Simulation summary

| Crystal | Case | Method | Remark | ΔE_rxn per O exchanged for 2 Cl (clean-slab reference, HCl consumed, H2O formed, negative if favored) [eV] |
|---|---|---|---|---|
| slab model of the orthorhombic Pca21 ZrO2 (001) surface (free-standing, 6 cation layers) | polar axis c, with 1 × (O replaced by 2 Cl) on each face per 27 Å² cell, faces named by its polarization as cut | HSE06 on r2SCAN+rVV10 geometries | not checked against measurements; the film left that phase as it relaxed, and what it became depends on the search; rough, as the bare film leaves this phase | -0.552 |